When Ga2AlIn3N6 (gallium aluminum indium nitride) (P1) is calculated with HSE06 hybrid DFT, the computed band-gap energy is 1.72 eV. We ran HSE06 hybrid DFT on a (11-20) film of MoRuGe (about 8 Å thick (on the ordered crystal's own axes), with Pd for the outermost Ru) and found that its computed band-gap energy is 0.00 eV. We ran HISS on the (110) facet of Ca2AgIn intermetallic (Fm-3m) (5.3 Å thick film) and found that its computed band-gap energy is 0.00 eV. We ran HSE06 hybrid DFT on the (10-10) facet of Nb2CoNi3 intermetallic (P63/mmc) (8.2 Å thick film) and found that its computed band-gap energy is 0.00 eV. We ran r²SCAN+rVV10 on an ultrathin sheet of Zr2HfSTe5 (Cm) (2L) and found that its computed band-gap energy is 0.00 eV. When LiRhSe2 (lithium rhodium selenide) (P-3m1) is calculated with HSE06 hybrid DFT, the computed band-gap energy is 1.33 eV. When MoTaS3Se (Cm) is calculated with HISS, the computed band-gap energy is 0.00 eV. We ran HSE06 hybrid DFT on the (10-11) facet of In6Al7 intermetallic (R-3m) (4.8 Å thick film) and found that its computed band-gap energy is 0.00 eV. When TaZn3 (P-6m2) is calculated with HSE06 hybrid DFT, the computed band-gap energy is 0.00 eV. When KCN (Cc) is calculated with HSE12, the computed band-gap energy is 7.60 eV. When an ultrathin sheet of Mn2SSe2 (R-3m) (1 monolayer) is calculated with HSE06 hybrid DFT, the computed band-gap energy is 0.00 eV. We ran HSE06 hybrid DFT on the (11-20) facet of BaLaAu2Sn2 intermetallic (P-3m1) (7.2 Å thick film) and found that its computed band-gap energy is 0.00 eV.